{"compound": "B27-TiB", "method": "PBEsol + Boltzmann transport", "remark": "the same calculation in r2SCAN missed its lab check", "a-axis electron mean free path at 295 K, ρλ/ρ_ph [nm]": 7.65, "electron mean free path in the b direction at 295 K, as the ρλ product over the electron-phonon resistivity [nm]": 6.41, "electron mean free path λ along c at 295 K, from the ρλ product and the phonon-limited resistivity [nm]": 7.48, "current-weighted electron mean free path along the a axis at 295 K [nm]": 7.72, "λ_e along b (current-weighted, T = 295 K) [nm]": 7.22, "current-weighted electron MFP along c at 295 K [nm]": 7.71}
{"compound": "dissociation of adsorbed CH2NCH2 into adsorbed CH2NCH and H on the Al/Co-terminated CoAl(110) surface", "method": "optB88-vdW//rev-vdW-DF2", "remark": "the same calculation in rev-vdW-DF2 missed its lab check", "E_a from the adsorbed reactant [eV]": 0.64}
{"compound": "GaN (space group P63mc) doped with 2.7×10²¹ cm⁻³ Zn (6.25% of the Ga sublattice)", "system": "neutral dopants arranged periodically, fixed undoped r2SCAN cell, without spin-orbit interaction", "method": "r²SCAN", "remark": "the same calculation in HSE06 missed its lab check", "m*_opt along c (rigid-band model of the undoped host at the same hole density) [m_0]": 1.42, "optical effective mass in the plane normal to c of the pure host with the Fermi level rigidly shifted to give the same hole density [m_0]": 1.44}
{"compound": "gaseous BClI2", "system": "name: chlorodiiodoborane", "method": "ωB97X-D3(BJ)", "zero-point energy [eV]": 0.164}
{"compound": "overlayer of CO species on the ScSi(010) slab terminated by both Sc and Si atoms (bulk axes c < a < b)", "system": "periodic surface cell of 1.16 square nanometres", "method": "rev-vdW-DF2", "remark": "not checked against measurements; the surface itself rearranges; the program warned about an electronic state", "mean adsorption energy per adsorbate at 13.8 per nm² (negative values mean binding) [eV]": -0.89}
{"compound": "bare Mo(110)", "system": "reaction Ru(EtCp)(dmpd) → Ru(EtCp)* + dmpd* (Ru(EtCp)(dmpd) = (2,4-dimethylpentadienyl)(ethylcyclopentadienyl)ruthenium), 1.12 nm² cell", "method": "rev-vdW-DF2//r2SCAN+rVV10", "remark": "not checked against measurements", "ΔE_rxn (separated reactants → adsorbed products) [eV]": -4.84}
{"compound": "dissociation of cyclo[CH2CH2CH2CHCHCH]* into chd* and H* on the Ir(111) surface", "system": "chd: 1,3-cyclohexadiene", "method": "r2SCAN+rVV10//rev-vdW-DF2", "remark": "the same calculation in rev-vdW-DF2 missed its lab check", "E_a from the adsorbed reactant [eV]": 0.57}
{"compound": "aqueous conversion of [Cu(NO3)2(H2O)4] (octahedral, doublet, ligand bound by 2 O) to [Cu(NO3)2(H2O)2] (square planar, doublet, ligand bound by 2 O)", "system": "balanced by liquid water; ligand, in any protonation state: nitrate", "method": "PBE0-D3(BJ)/SMD//B3LYP-D4 with no outer waters", "remark": "not checked against measurements", "ΔG°(25 °C) [kJ mol⁻¹]": -2.7}
{"compound": "HfO2:Mg (Pca2₁, 3.12% cation-site substitution, 1.56% of O sites vacant for charge balance)", "system": "polar-phase (111) in-plane lattice, ε_∥ = -3%, this phase in its lowest-energy epitaxial orientation, single quasirandom Hf31MgO63 supercell", "method": "r2SCAN+rVV10", "remark": "not checked against measurements", "calculated bandgap energy (counting any defect levels) [eV]": 4.23}
{"compound": "Sn2Sc", "space_group": "#141", "system": "r2SCAN-optimized geometry", "method": "PBEsol + Boltzmann transport with a constant relaxation time", "remark": "the same calculation in r2SCAN missed its lab check on Hall coefficients for a constant mean free path; so anisotropic that a polycrystal's value can lie far from the mean", "initial slope dρ_H/dB of the ordinary Hall resistivity for B ∥ a at 295 K (negative if electron-like) [×10⁻¹⁰ m³/C]": -2.38, "low-field ordinary Hall coeff. (295 K, B ∥ c, n-type negative) [×10⁻¹⁰ m³/C]": -0.907, "ordinary R_H at 295 K (low-field limit, directional average, negative if electron-like) [×10⁻¹⁰ m³/C]": -1.89}
{"compound": "Sn2Cu5Te7", "space_group": "#5", "system": "structure optimized with r2SCAN, axes chosen so that a > c > b", "method": "PBEsol + Boltzmann transport with a constant relaxation time", "remark": "the same calculation in r2SCAN missed its lab check on Hall coefficients for a constant mean free path; without dispersion, so weakly bound layers or chains may lie too far apart", "ordinary R_H at 295 K (low-field limit, directional average, negative if electron-like) [×10⁻¹⁰ m³/C]": 12.2}
{"compound": "wurtzite CdSe", "system": "substitutional Sb impurity at the Cd site (Sb_Cd)", "method": "r2SCAN+rVV10 with HSE06 band edges", "remark": "spin-orbit coupling matters here, and is left out; a charge may not be stable", "(2+/+) thermodynamic transition level above the valence band edge [eV]": 0.18, "(2+/+) thermodynamic transition level below the conduction band edge [eV]": 1.41}
{"compound": "gas-phase reaction HfI4 + cyclo[NHSiH2NHSiH2] → Hf(NHSiH2NHSiH2I)I3", "system": "second reactant: a molecular model of a silazane ring of two Si; surface modeled: silicon nitride", "method": "PBE0-D3(BJ)//ωB97X-D3(BJ)", "remark": "not checked against measurements; the new group bends back onto the metal, which a surface may not allow; a structure keeps a stray imaginary mode", "298 K reaction enthalpy [kJ mol⁻¹]": -106.5}
{"compound": "isolated I⁰–W⁰ atom pair", "system": "energies in the center-of-mass system, collision at zero impact parameter, lowest state found", "method": "scalar-relativistic LDA", "remark": "not checked against measurements", "classical turning point at 300 eV [Å]": 1.004, "classical turning point at 1000 eV [Å]": 0.750, "classical turning point at 3000 eV [Å]": 0.553}
{"compound": "hydroxylated m-ZrO2(-111) slab with 4.5 bridge-bonded OH per nm² of surface", "system": "C atom (in C6H13S; bonded to 2 H and 2 C; one of 4 alike) of reacted HexSH (split into C6H13S (on Zr) and H (on O)), adsorbate coverage of 0.75 per nm²", "method": "r2SCAN on r2SCAN+rVV10 geometries", "remark": "other products may be lower", "ground-state partial charge on C from Bader analysis [e]": 0.08, "QTAIM charge of C in the presence of the core hole, including the hole's charge [e]": -1.05, "core-hole-induced increase in the adsorbate's Bader electron count (overestimates CT)": 0.15, "max–min spread in initial-state C 1s chemical shifts among like atoms [eV]": 0.23}
{"compound": "the aqueous cleavage of the Si-Si bond of Si(SiH3)(SnH3)(OH)-SiH3 (a cluster model of SiGeSn) by water", "system": "3 further explicit waters, in pure water, direct path with no adduct", "method": "ωB97M-V/C-PCM//B3LYP-D4", "remark": "this method missed its lab check; the change with temperature is unreliable", "log10 of the reaction rate per bond in 1/s from the Eyring equation for pure water at 80 °C": -7.5, "log10 of the reaction rate per bond in 1/s from the Eyring equation for pure water at 160 °C": -5.4}